DFT results

1. zircon (ZrSiO₄), V_Si center, charge -1, spin 1/2, about C1 symmetry, nucleus: O with 2 Zr at 1.95 to 1.96 Å, 2.52 Å from the atom with the most spin: r2SCAN on HSE06 geometries (remark: the state is in doubt; in a test radical the isotropic part was over 25% off the all-electron value) isotropic hyperfine parameter a for ¹⁷O -18.7 MHz, ¹⁷O anisotropic hfi parameter (A∥ − a)/2 -5.89 MHz
2. reaction Ru(cymene)(chd)* → Ru(chd)* + cymene* on Ru(0001) precovered with 0.6 cymene per nm², 1.59 nm² cell, chd: 1,3-cyclohexadiene, cymene: p-cymene: harmonic transition-state theory on r2SCAN+rVV10//rev-vdW-DF2 (remark: the same calculation in rev-vdW-DF2 missed its lab check on clean surfaces' barriers; the barrier may be too high, as the path starts above the reactants' lowest state; any barrier to entering the layer is left out; may be too fast, as any rise to the separated fragments isn't counted) log₁₀ of the reaction probability per gas-surface collision at 300 °C, without blocking by the layer 0.0
3. gas-phase dissociative ionization e⁻ + MoOCl(OMe) → MoCl(OMe) + O⁺ + 2 e⁻: CCSD(T)//ωB97X-D3(BJ) (remark: not checked against measurements; some of this molecule's thresholds have a large triples correction) thermochemical threshold at 0 K 20.34 eV
4. amorphous form of InGaZnO₄, O atom (bonded to 1 In and 2 Ga; 3.64 Å from the defect) at an O vacancy (charge +2; the missing O was bonded to 1 In, 2 Ga and 1 Zn; nearest metals Ga at 2.3 Å, In at 2.4 Å, Ga at 2.5 Å, Ga at 2.8 Å and Zn at 2.9 Å): HSE06 on r2SCAN geometries (remark: such values missed their lab check; a learned potential made the glass) ¹⁷O quadrupole coupling constant (C_Q) 5.29 MHz
5. Si, Cᵢ-Cᵢ pair, charge -1, spin 1/2, about Cs symmetry, nucleus: Si with 1 C at 1.79 Å and 3 Si at 2.33 to 2.38 Å, 1.79 Å from the atom with the most spin: DD-PBE0 on HSE06 geometries (remark: the isotropic part lacks core polarization) A_iso(²⁹Si) 24.5 MHz, b(²⁹Si) (A∥ = a + 2b) 0.78 MHz
6. β-Si₃N₄(0001) passivated by 6.0 NH₂ and 6.0 NH per nm², etch step (*N)2(*NH)Si(NH2) + HF(g) + NH3(g) → (*N)2SiF(NH2)···*NH2 + NH3(g) (HF adding across the Si-N back bond (to *NH), with NH3 as the proton's relay), 1.50 nm² cell: transition-state theory on r2SCAN+rVV10 (remark: this method missed its lab check on barriers; a lower path may exist) log10 of the surface reaction rate constant in s⁻¹ at 25 °C, from the adsorbed state -12.6, log10 of the surface reaction rate constant in s⁻¹ at 250 °C, from the adsorbed state -2.4, log10 of the surface reaction rate constant in s⁻¹ at 600 °C, from the adsorbed state 3.1
7. short-circuited HfN(111)/wz-AlN(0001)/HfN(111) heterostructure with each electrode terminated by its N plane, 8 cation planes thick, rock-salt HfN strained to fit the film, abrupt single-domain model, planes counted from the interface that the polarization points away from: r2SCAN+rVV10 (remark: not checked against measurements) average Bader charge of the cations in cation plane 7 2.40 e, average Bader charge of the cations in cation plane 8 2.40 e
8. two-atom system of uncharged Ca and Cr in free space, lowest electronic state found, relative to the separate atoms: scalar-relativistic Hartree-Fock (remark: not checked against measurements) potential energy of interaction with the atoms 0.2 Å apart 9166.7 eV, potential energy of interaction with the atoms 0.25 Å apart 5737.1 eV, potential energy of interaction with the atoms 0.3 Å apart 3751.2 eV, potential energy of interaction with the atoms 0.35 Å apart 2523.9 eV, potential energy of interaction with the atoms 0.4 Å apart 1755.6 eV, potential energy of interaction with the atoms 0.45 Å apart 1266.4 eV
9. AlH2(acac) adsorbed on Ni(111), acac: acetylacetonate: rev-vdW-DF2 (remark: this method missed its lab check on binding energies; a bond is so stretched that an adsorbate may be little more than its pieces; a pose with a barely broken bond is lower; some starts fell apart, so it may be short-lived) adsorption Gibbs free energy ΔG_ads(T, p) at T = 200 °C and p = 10 Pa, harmonic approximation -0.75 eV, adsorption Gibbs free energy ΔG_ads(T, p) at T = 300 °C and p = 10 Pa, harmonic approximation -0.45 eV, adsorption Gibbs free energy ΔG_ads(T, p) at T = 400 °C and p = 10 Pa, harmonic approximation -0.15 eV
10. gas-phase reaction ScCp2(NMe2) → ScCp2 + NMe2: a collision-limit estimate on CCSD(T)//PBE0-D3(BJ) (remark: not checked against measurements) log10 of an upper bound on the high-pressure rate constant in s⁻¹ at 200 °C -16.3, log10 of an upper bound on the high-pressure rate constant in s⁻¹ at 300 °C -9.9, log10 of an upper bound on the high-pressure rate constant in s⁻¹ at 400 °C -5.5
11. Ir in Fm-3m, Pt on Ir's site at the 1/2⟨110⟩ edge dislocation, Burgers vector 1/2⟨110⟩, line along ⟨112⟩, glide plane (111), one defect per 9.4 Å of line: RPBE on PBEsol geometries (remark: the same calculation in r2SCAN missed its lab check in other metals) binding energy to the dislocation (positive = attractive) 0.36 eV
12. reaction 2 Ru(Me-amd)2(CO)2(g) + 3 SiH2I2(g) → Ru2Si3(s) + 4 CH3NCCH2(g) + 4 HCN(g) + 4 CO(g) + 9 H2(g) + 3 I2(g), Me-amd: N,N'-dimethylacetamidinate: rev-vdW-DF2 (remark: this method missed its lab check, putting depositions too far uphill) ΔE_rxn (electronic) 18.43 eV, ΔG_rxn (200 °C, each gas at 1 bar) 3.69 eV, ΔG_rxn (300 °C, each gas at 1 bar) 1.11 eV, ΔG_rxn (400 °C, each gas at 1 bar) -1.49 eV
13. aqueous species BiF(OH)(H₂O)₃⁺, distorted square pyramidal, singlet: B3LYP-D4/C-PCM with no outer waters largest harmonic wavenumber 3824 1/cm
14. an O vacancy in amorphous In-Ga oxide (In:Ga = 1:2), 180-atom sample no. 3: DFT-HSE06 (remark: a learned potential made the glass; not checked against measurements) long-range diffusion barrier relative to the most stable site, q = +2 1.15 eV
15. HF-mediated hydrolysis of the Si–Br bond on halogen-etched silicon in aqueous media (cluster model: SiH₂(SiH₃)–Br), 3 further explicit waters, etchant at 1 mol/L, an alternative to the lowest path found, direct path with no adduct: ωB97M-V/SMD//B3LYP-D4 (remark: this method missed its lab check; rough, as a constrained structure stands in for a saddle) activation free energy at 25 °C (largest rise from the reactants or any earlier minimum) 46.0 kJ mol⁻¹
16. methylated amorphous SiO₂ as a model for SiOCH, with 2.8 Si–CH₃ nm⁻² and 1.4 OH nm⁻², tricarbonyl(trimethylenemethane)ruthenium adsorbed on a full inhibitor layer of (dimethylamino)trimethylsilane (bound by SiMe3(NMe2) + H* → SiC3H9* + C2H7N; 0.7 per nm²), 1.45 nm² cell: transition-state theory on r2SCAN+rVV10 (remark: not checked against measurements; one patch of a glass that a learned potential made; the slab may have a lower form; with estimated vibrations) lg(k_des/s⁻¹), molecular desorption, T = 150 °C 12.4
17. gaseous InMe2(dmae)⁻, doublet, rearranged, anion of: (2-dimethylaminoethoxo)dimethylindium: ωB97X-D3(BJ) (remark: the ion is at best metastable) shortest d(In–C) 2.209 Å, internuclear separation R(In–O) 2.111 Å, internuclear separation R(In–N) 4.631 Å
18. zinc blende AlN with Ca on 33.3% of the cation sites and Ta on 16.7% of the cation sites, stress-free, one quasi-random Al24Ca16Ta8N48 cell: DFT-r2SCAN (remark: not checked against measurements) lattice constant a 4.732 Å
19. the gas-phase dissociative ionization e⁻ + ReOF4 → ReOF3⁺ + F + 2 e⁻: B2GP-PLYP-D3(BJ)//ωB97X-D3(BJ) (remark: not checked against measurements) thermochemical threshold at 0 K 14.28 eV
20. free-standing Hf₀.₅Zr₀.₅O₂ slab (parent phase: polar orthorhombic Pca21, orientation: (100), cation layers: 4), polar axis c, Hf and Zr in alternate planes, with 2 H2O taken up on each face per 26 Å² cell: r2SCAN+rVV10 (remark: not checked against measurements) layer-averaged cation Bader charge (cation layer 1, numbered from the positive face of the polarisation) 2.69 e, layer-averaged cation Bader charge (cation layer 2, numbered from the positive face of the polarisation) 2.67 e, layer-averaged cation Bader charge (cation layer 3, numbered from the positive face of the polarisation) 2.67 e, layer-averaged cation Bader charge (cation layer 4, numbered from the positive face of the polarisation) 2.66 e
21. adsorbate-free Mo(110), Mo atom (in F4Mo; bonded to 4 F, and to Mo of the surface) of reacted MoF6 (split into F4Mo (on Mo) and 2 × F (on Mo)), coverage 0.89 per nm²: RPBE ΔSCF on r2SCAN+rVV10 geometries (remark: its lab check passed, but had no case like this; other products may be lower; less sure for a transition metal in a compound) binding energy of the Mo 3d5/2 photoemission line (zero at the Fermi level, calibrated using one measured line) 228.88 eV, Mo 3d5/2 binding energy shift relative to the substrate peak 0.98 eV
22. Ru(0001), with a quarter layer of O in hcp hollows (2×2) versus amorphous SiO2 with 4.1 OH per nm², initial uptake of tetrakis(ethylmethylamido)hafnium with no inhibitor, precursor at 10 Pa: transition-state theory on rev-vdW-DF2//r2SCAN+rVV10 (no better than guessing on published processes) (remark: this method missed its lab check on sticking probabilities; first steps on ideal surfaces, not a film's selectivity; one patch of a glass that a learned potential made; the slab has a lower form; this approach missed its lab check on selectivity; uptake on O-covered Ru may be too high; uptake on SiO2 may be too high) log10 of the uptake rate on O-covered Ru over that on SiO2 (150 °C) 0.0, log10 of the uptake rate on O-covered Ru over that on SiO2 (250 °C) 0.0, log10 of the uptake rate on O-covered Ru over that on SiO2 (350 °C) 0.0
23. MoOFCl → MoOF + Cl (gas phase): CCSD(T)//ωB97X-D3(BJ) (remark: not checked against measurements; some of this molecule's thresholds have a large triples correction) bond dissociation energy at 0 K 4.28 eV
24. 3R-InSe, Mgᵢ center: HSE06 + a hydrogenic model with r2SCAN's band mass (remark: a lower state may be missing; this method missed its lab check) (+2/+1) CTL above the VBM 1.08 eV, (+2/+1) CTL below the CBM 0.08 eV
25. perovskite BaTiO3, (001) film at 0% biaxial strain, space group R3m, pseudocubic axes a ≤ b, single domain at 0 K and fixed strain: r2SCAN+rVV10 with PBEsol's Born charges and ε∞ (remark: this method missed its lab check; the cell is polar, so this may be a frozen ferroelectric's response) isotropic average of the static dielectric tensor 49.3, static out-of-plane permittivity 48.4, total (electronic + ionic) dielectric constant along a 49.7, static εr along b 49.7, total (ionic + electronic) dielectric constant in the c direction 48.4
26. gaseous SiEt2Cl2, name: dichlorodiethylsilane: ωB97M-V//ωB97X-D3(BJ) contribution of carbon 2p atomic orbitals to the molecular orbital that loses an electron on vertical ionization 55 %, contribution of chlorine 3p atomic orbitals to the molecular orbital that loses an electron on vertical ionization 23 %, contribution of hydrogen 1s atomic orbitals to the molecular orbital that loses an electron on vertical ionization 10 %, contribution of silicon 3p atomic orbitals to the molecular orbital that loses an electron on vertical ionization 8 %, rms radius of the orbital vacated by ionization without geometry relaxation 2.2 Å
27. GaN, Mg_Ga center, charge 0, spin 1/2, about C1 symmetry, nucleus: Ga with 4 N at 1.94 to 1.95 Å, 4.85 Å from the atom with the most spin: DFT-HSE06 (remark: may not be the lowest state of this charge; the cell is far too small for this state; the isotropic part lacks core polarization) gallium-69 contact hyperfine constant -26.2 MHz, Ga-69 dipolar hyperfine constant A_dip (A∥ = A_iso + 2A_dip) 0.88 MHz
28. gas-phase oxidative addition MoCp(CO)(NO) + Si2H6 → Mo(SiH3)2Cp(CO)(NO): ωB97X-V Mo Hirshfeld charge (first reactant) 0.43 e
29. N_O in a-In₂O₃, at an O site originally bonded to In at 2.04 Å, In at 2.05 Å, In at 2.10 Å: DFT-r2SCAN (remark: a learned potential made the glass; not checked against measurements, and a related check on crystals missed; a single hole may be bound too weakly; one site in one model; may include the glass's own relaxation) (+1/0) CTL below the CBM -0.38 eV, (0/-1) CTL below the CBM 0.16 eV, (+1/0) CTL above the VBM 1.56 eV, (0/-1) CTL above the VBM 1.02 eV
30. the gas-phase reaction [Ca(NH2)2]2 → 2 Ca(NH2)2: r2SCAN-D4//PBE0-D3(BJ) (remark: not checked against measurements) enthalpy of dissociation at 298 K 292.6 kJ mol⁻¹
31. Rh in Fm-3m, in shear on (111) along [-1-12], other stresses relaxed: DFT-r2SCAN change in volume when sheared to 1.4% strain 0.0 %, change in volume when sheared to 3.5% strain 0.1 %, change in volume when sheared to 7% strain 0.3 %, change in volume when sheared to 10.5% strain 0.7 %, change in volume when sheared to 14% strain 1.2 %, change in volume when sheared to 17.5% strain 1.9 %
32. dissociation of adsorbed AlF₂I into adsorbed AlF₂ and an adsorbed I atom on Al-terminated γ-TiAl(110): harmonic transition-state theory on optB88-vdW//rev-vdW-DF2 (remark: the same calculation in rev-vdW-DF2 missed its lab check on barriers) log10 of the forward rate constant in s⁻¹ at 200 °C 10.0, log10 of the forward rate constant in s⁻¹ at 300 °C 10.5, log10 of the forward rate constant in s⁻¹ at 400 °C 10.8, log10(k_rev/s⁻¹) at 300 °C, per site at unit coverages 12.2, log10 of the reaction probability per incident gas molecule at 300 °C 0.0